Computed values

compound & space group & system & theory & remark & result \\
\hline
the reaction CHOH* → CH* + OH* on Si/Ti-terminated C54-TiSi2(131) (axes a < b < c) & - & - & harmonic transition-state theory on rev-vdW-DF2 & this method missed its lab check on barriers & log10 of the forward rate constant in s⁻¹ (200 °C) 11.3; log10 of the forward rate constant in s⁻¹ (300 °C) 11.6; log10 of the forward rate constant in s⁻¹ (400 °C) 11.9; log10 of the backward rate constant in s⁻¹ (300 °C, per site at unit coverages) -4.8 \\
PtAl₂ & Fm3̄m & vacancy-mediated migration of lanthanum, Al sublattice, paired with V_Al, rich limits at the elemental references or the onset of spontaneous vacancy formation, other compounds not considered & RPBE on r2SCAN geometries & the same calculation in r2SCAN missed its lab check; may not be converged with the cell's size; diffusion in real samples may be far faster & activation energy of diffusion with equilibrium vacancies (Pt-rich) 0.84 eV; activation energy of diffusion with equilibrium vacancies (Al-rich) 2.16 eV \\
amorphous In-Ga-Zn oxide (In:Ga:Zn = 3:1:1) & - & O atom (bonded to 2 In and 2 Zn; 3.13 Å from the defect) at an O vacancy (charge 0; the missing O was bonded to 3 In and 1 Zn; nearest metals In at 2.0 Å, In at 2.1 Å, Zn at 2.5 Å, In at 2.7 Å and Zn at 2.9 Å) & HSE06 on r2SCAN geometries & such values missed their lab check; a learned potential made the glass; it may ionize in a larger cell & quadrupole coupling C_Q of ¹⁷O -2.40 MHz \\
zinc-blende Si₀.₅Ge₀.₅ & - & silicon-site gold, ordered phase of the alloy, minimum-energy defect configuration at each q & HSE06 & the spin is unsure; not checked against measurements & transition level above the valence band top at a hydrostatic volume change of -1.5% (+1/0) 0.241 eV; transition level above the valence band top at a hydrostatic volume change of +1.5% (+1/0) 0.242 eV; transition level above the valence band top at -2% biaxial strain in the (001) plane in the most favourable orientation (+1/0) 0.240 eV; transition level above the valence band top at +2% biaxial strain in the (001) plane in the most favourable orientation (+1/0) 0.011 eV; transition level above the valence band top at +1% strain under uniaxial stress along [110] in the most favourable orientation (+1/0) 0.161 eV \\
the reaction MoF6* → MoF5* + F* on Si-terminated Mo3Si(110) precovered with 14.8 H per nm² & - & 1.35 nm² cell & optB88-vdW//rev-vdW-DF2 & the same calculation in rev-vdW-DF2 missed its lab check on clean surfaces' barriers; it binds differently on the clean surface & energy of the transition state less that on the clean surface, both relative to the gas -0.16 eV \\
P21/c HfO₂ with 12.5% of the cations replaced by Al and 6.25% by Mo & - & stress-free, Hf₂₆Al₄Mo₂O₆₄ SQS supercell, one configuration & HSE06 & - & mean static permittivity (at fixed strain) 19.7; lowest principal static permittivity (at fixed strain) 15.0; middle principal static permittivity (at fixed strain) 19.9; highest principal static permittivity (at fixed strain) 24.2 \\
interstitial O near the a-HfO₂/a-In₃GaZn₂O₈ interface & - & 5.4 Å inside a-In₃GaZn₂O₈ from interface 2, coordinated by 2 O (q = +2) or by 2 In and 1 Zn (q = -2) & HSE06 & one site in one model; the defect moves or rebonds away from this site; its depth differs with its charge & net spin moment (charge state -1) 1 μB; length of the O atom's shortest bond, to Zn (charge state -1) 1.953 Å; intrinsic atomic orbital (IAO) charge of the O atom (charge state -1) -0.93 e; largest Hirshfeld spin of one atom, on O (charge state -1) 0.47 μB \\
N_O near the a-HfO₂/a-InGaZn₄O₇ interface & - & d = 0.2 Å from interface 2 into a-InGaZn₄O₇, first shell 2 Hf / 1 Zn & r2SCAN & one site in one model; one charge is only metastable; the glass itself may hold the carrier; includes a wider rearrangement of the stack; not converged with the cell's size; the same calculation in HSE06 missed its lab check & transition level above valence band of amorphous InGaZn4O7 (+3/+2) 1.64 eV; transition level above valence band of amorphous InGaZn4O7 (+3/+1) 1.42 eV \\
Mo₃Al & Pm3̄n & free-standing [110] NW (diameter 0.64 nm), 15 atoms per unit cell, composition Al₄Mo₁₁ & PBEsol + non-self-consistent spin-orbit coupling on rescaled r2SCAN geometries & - & density of states at the Fermi level 0.718 states/(eV atom) \\
NbN & Fm-3m & in shear on (110) along [001], other stresses relaxed & RPBE & not checked against measurements; in r2SCAN the structure is unstable, or nearly so, even before it's strained; another distortion may set in much earlier; earlier instabilities weren't tested & engineering shear strain at the peak stress 46.1 % \\
polar orthorhombic (Pca21) HfO2 with Ce on 12.5% of the cation sites & - & (001) film at +2% biaxial strain, one quasi-random Hf28Ce4O64 cell, uniform polarization reversal with oxygen crossing the cation planes, through Pbcm & HSE06 on r2SCAN+rVV10 geometries & - & computed band gap (at the transition state) 3.45 eV \\
β-Ga2O3 & C2/m & Se on O's site, charge +3, spin 1/2, on the O site with 3 Ga at a mean 1.91 Å, about C1 symmetry, nucleus: O with 3 Ga at 1.87 to 2.00 Å, 2.57 Å from the atom with the most spin & HSE06 & this charge is never the stable one & net p spin on the atom (in its PAW sphere) 0.123 electrons \\
a 5-layer stack of H-MoTe2 in AbA BcB CaC BcB CaC stacking & - & sites lettered from the bottom, anions in capitals & LDA & not checked against measurements & valence band maximum relative to the vacuum above -5.036 eV; conduction band minimum relative to the vacuum above -4.271 eV \\
Pt(acac)2(a) + O(a) = Pt(acac)(a) + CH₃C(O)₂CHC(CH₃)O(a) on Pt(111) & - & acac: acetylacetonate & optB88-vdW//rev-vdW-DF2 & this method puts whole depositions too far uphill & reaction energy (each species adsorbed separately) 0.79 eV \\
amorphous 3:1:2 indium-gallium-zinc oxide & - & In atom (bonded to 6 O; 3.91 Å from the defect) at an O vacancy (charge +2; the missing O was bonded to 2 In, 1 Ga and 1 Zn; nearest metals In at 2.0 Å, Ga at 2.1 Å, In at 2.6 Å, Zn at 2.8 Å and Zn at 3.2 Å) & r2SCAN & not checked against measurements; a learned potential made the glass; includes a lasting rearrangement of the glass; without the cell's charged background, about 0.2 eV higher per unit of positive charge; with the core hole its sign may differ & initial-state In 1s binding-energy shift (relative to its element's mean in the defect-free film) -0.04 eV; initial-state In 1s binding-energy shift (relative to the same atom without the defect) 0.39 eV \\
tungsten interstitial in amorphous Si₃N₄ & - & mean of per-cell minimum-energy sites & PBEsol on r2SCAN geometries & not checked against measurements; a learned potential made the glass; the guest binds to a flaw of the glass in some cells & transition level above valence band (+3/+2) 0.32 eV; transition level above valence band (+2/+1) 1.14 eV; transition level above valence band (+1/0) 1.25 eV \\